Computed values

Cs2InVI6 (C2/m)
functional: r2SCAN+U+rVV10
net moment: 0.00 μB per atom